Computed values

Zr3Rh2In3 (P-62m); DFT (PBEsol); average DOS within approximately ±0.2 eV of the Fermi level: 0.453 states/eV per atom; shear modulus (VRH average): 61.44 GPa; E_VRH: 159.4 GPa; elastic stiffness constant C11: 215.7 GPa; elastic stiffness constant C12: 98.53 GPa; elastic stiffness constant C13: 93.26 GPa
BiGa₆N₂P₂Sb (P1); HSE06 hybrid DFT; average DOS within approximately ±0.4 eV of the Fermi level: 0.098 states/eV per atom; frequency of the highest optical mode at Γ in the computed cell: 589.4 cm-1; enthalpy of mixing ΔH_mix from the Cm end members Ga₃NPSb and Ga₃NPBi: 2.801 meV atom⁻¹
CdGe₂Sb₄Zn (I-4); HSE06 hybrid DFT (remark: doubtful: the gap is so narrow that the bands may be inverted); directionally averaged hole effective mass (harmonic mean): 0.044 m_e
NaCaCdAs (sodium calcium cadmium arsenide) (F-43m); SCAN+rVV10; cell volume per atom: 23.7 Å^3/atom
SrHgO2 (P63/mmc), on the lattice of CaHgO2; r2SCAN+D3(BJ)-ATM (remark: without LO-TO splitting); ω_max(Γ): 824 cm-1
Ba₄FN₃ (Pm-3m); SevenNet-0 (machine-learned potential); formation energy per atom: -0.87 eV atom⁻¹
YLaAl₂O₆ (yttrium lanthanum aluminum oxide) (R-3); r2SCAN meta-GGA; mass density: 4.568 g/cc; avg. NN distance rNN: 1.967 angstrom; a: 5.252 angstrom; lattice constant c: 17.25 angstrom; mean bond length between the La site and its 6 nearest neighbours: 2.438 angstrom
CdHg₃SeTe₃ (Cm); MS2 (remark: doubtful: it includes the strain energy of another functional's geometry); formation energy per atom: -0.23 eV atom⁻¹
InGa5As6 (R3); r2SCAN meta-GGA; lowest optical phonon frequency at Γ (imaginary shown as negative): 55.89 cm-1
CsYHgBr₆ (cesium yttrium mercury bromide) (P312), under an applied pressure of 2 GPa; r2SCAN meta-GGA; cell volume per atom: 35.7 Å^3/atom
GeSn₂ (P3m1), +4.5% uniaxial deformation along [0001], cell otherwise fixed; r2SCAN meta-GGA; average DOS within approximately ±0.4 eV of the Fermi level: 0.141 states/eV per atom; E_strain: 18.25 meV atom⁻¹; uniaxial stress (tension positive): 3.911 GPa
LiHgI₃ (lithium mercury iodide) (C2/m); DFT (PBEsol); average electronic part of the relative permittivity: 5.711; directionally averaged long-wavelength refractive index: 2.390
Hg₂Mg₂SSe₃ (P3m1); PET-OMAD-S (machine-learned potential) (remark: without LO-TO splitting); ω_max(Γ): 338 cm-1
Zr₃InB (zirconium indium boride) (Pm-3m); optPBE-vdW; Poisson's ratio (Voigt–Reuss–Hill average): 0.227; longitudinal wave velocity of the polycrystalline aggregate: 5.732 km s⁻¹; polycrystalline transverse sound velocity: 3.405 km s⁻¹; θD from the mean sound velocity: 410.8 K
orthorhombic lanthanum yttrium oxide; DFT (PBEsol); lowest optical phonon frequency at Γ (imaginary shown as negative): 61.65 cm-1; average electronic part of the relative permittivity: 4.654; directionally averaged long-wavelength refractive index: 2.157
L12 Cu₃Pt; r2SCAN-L; cell volume per atom: 12.8 Å^3/atom
Mo-Ni compound MoNi (P2₁/m); HSE06 hybrid DFT; formation energy per atom: 0.11 eV atom⁻¹
AlBiO₄ (aluminum bismuth oxide) (Cmcm); DFT (PBEsol) (remark: doubtful: the gap is so narrow that the bands may be crossed or inverted); theoretical VBM–CBM gap: 0.13 eV
Pb5SnS2Te4 (Pm), -2.4% biaxial strain in the (100) plane; DFT (PBEsol); lowest optical phonon frequency at Γ (imaginary shown as negative): 28.84 cm-1
LaSi2TaO8 (I-4m2); DFT (PBEsol); cell volume per atom: 11.7 Å^3/atom
Pd₃Cu₂Ge (palladium copper germanide) (Cmmm); DFT (PBEsol); lowest optical phonon frequency at Γ (imaginary shown as negative): 93.22 cm-1
MgCdZn₂S₄ (magnesium cadmium zinc sulfide) (P-42m); DFT-LDA; cell volume per atom: 20.7 Å^3/atom
Ti4CoAg (P4/mmm); HSE06 hybrid DFT; cell volume per atom: 16.0 Å^3/atom
Ag₃AlGa₂Li₃Sc₃ (Imm2); DFT (PBEsol); formation energy per atom: -0.40 eV atom⁻¹